monoclinic NiRuS$_{4}$ [P2$_{1}$/c, monoclinic], S interstitial by r2SCAN → binding energy of one added S atom -4.33 eV, volume that one added S atom takes up 23.4 Å³, change of the cell's net moment with one S atom added 0.00 μB
triclinic Cu$_{2}$InAlSe$_{2}$S$_{2}$ [P1, triclinic] by r²SCANh → volume 21.3 Å³/atom
tetragonal In$_{2}$AlP$_{3}$ [I$\bar{4}$m2, tetragonal] by r²SCAN+rVV10 → net moment 0.00 μB/atom
orthorhombic HfW$_{23}$N$_{48}$ [C222, orthorhombic] by r2SCAN (remark: the magnetic order is undecided) → largest atomic moment 0.13 μB, magnetisation 0.01 T, size of the spin polarisation at Fermi level 61 %